## LiHfNiAl intermetallic [F-43m, no. 216], (111) surface, non-spin-polarized
r2SCAN results
remark: may be polar
surface energy γ: 1.82 J/m²

## VO (vanadium oxide) [C2/m, no. 12], (20-1) surface
r2SCAN results
surface energy γ: 1.45 J/m²

## BiMnO3 [P63cm], (11-20) surface
r2SCAN+rVV10 results
surface energy γ: 0.48 J/m²

## Sc4CoPd3Bi4 intermetallic [P-43m, no. 215], (110) surface
r2SCAN+rVV10 results
surface energy γ: 1.34 J/m²

## Sr3SiO5(111) slab [P4/ncc, no. 130]
r2SCAN results
surface energy γ: 1.11 J/m²

## AlB2-type MnB2(10-11) slab
r2SCAN results
surface energy γ: 1.74 J/m²

## Th3AuAsSe [Imm2], (001) surface
r2SCAN+rVV10 results
surface energy γ: 1.36 J/m²

## Ta6AlBi intermetallic [F4_132, no. 210], (100) surface
r2SCAN results
surface energy γ: 2.08 J/m²

## KFeTe2 (potassium iron telluride) [I-42d, no. 122], (110) surface
r2SCAN+rVV10 results
surface energy γ: 0.29 J/m²

## SnS2 (tin sulfide) [P6_3/mmc, no. 194], (11-20) surface
r2SCAN+rVV10 results
remark: perhaps lowered by a distortion
surface energy γ: 0.38 J/m²

## Sc3MnC4 (scandium manganese carbide) [Immm, no. 71], (001) surface
r2SCAN results
surface energy γ: 1.99 J/m²

## ScIrTe (scandium iridium telluride) [F-43m, no. 216], (110) surface
r2SCAN results
surface energy γ: 1.08 J/m²

## Y4Mn3Al5 [P-6m2], (20-23) surface
r2SCAN results
surface energy γ: 1.41 J/m²

## Ti6Fe24AlSi17 [Immm], (130) surface, no spin
r2SCAN results
surface energy γ: 2.55 J/m²

## Cr6CN3 [R3], (11-23) surface
r2SCAN results
surface energy γ: 1.66 J/m²

## Nb2V4O9 (niobium vanadium oxide) [P1, no. 1], (001) surface
r2SCAN results
surface energy γ: 1.44 J/m²

## HgSnAs2 (mercury tin arsenide) [I-42d, no. 122], (110) surface
r2SCAN+rVV10 results
surface energy γ: 0.59 J/m²

## SrSnSe2 (strontium tin selenide) [P4/mmm, no. 123], (001) surface
r2SCAN+rVV10 results
remark: may be polar
surface energy γ: 0.46 J/m²

## SiO2 [R-3], (01-12) surface
r2SCAN+rVV10 results
surface energy γ: 0.76 J/m²
measured: SiO2 (phase not stated): mean surface energy 0.3 J/m²

## InZnMgCuSe4(102) slab [I-4, no. 82]
r2SCAN+rVV10 results
surface energy γ: 0.59 J/m²

## CuHgSe2O6(100) slab [P2_1/c, no. 14]
r2SCAN results
surface energy γ: 0.19 J/m²

## Th2CuAgN2Te2(001) slab [P-4m2, no. 115]
r2SCAN results
remark: may be polar
surface energy γ: 1.31 J/m²

## KNdF4 (potassium neodymium fluoride) [Pnma, no. 62], (111) surface
r2SCAN results
surface energy γ: 0.60 J/m²

## Cs2Sn2Se3 (cesium tin selenide) [P2_13, no. 198], (110) surface
r2SCAN+rVV10 results
surface energy γ: 0.22 J/m²

## ErCrCoSi2 (erbium chromium cobalt silicide) [P4/nmm, no. 129], (112) surface
r2SCAN results
surface energy γ: 1.64 J/m²

## Mn3Fe intermetallic [R-3m, no. 166], (01-18) surface
r2SCAN results
surface energy γ: 2.23 J/m²

## AgInSn2As4 [I-4], (211) surface
r2SCAN+rVV10 results
surface energy γ: 0.69 J/m²

## Mn2Cu intermetallic [Immm, no. 71], (015) surface
r2SCAN results
surface energy γ: 1.85 J/m²

## NaCuMnSe2 (sodium copper manganese selenide) [P3m1, no. 156], (0001) surface
r2SCAN results
remark: may be polar
surface energy γ: 0.51 J/m²

## Hf3Ta3Bi2 intermetallic [R32, no. 155], (11-20) surface
r2SCAN results
surface energy γ: 1.47 J/m²

## Al2Ge2O7(110) slab [C2/c, no. 15]
r2SCAN results
surface energy γ: 1.28 J/m²

## TaFe2 intermetallic [Fd-3m, no. 227], (111) surface
r2SCAN results
surface energy γ: 2.93 J/m²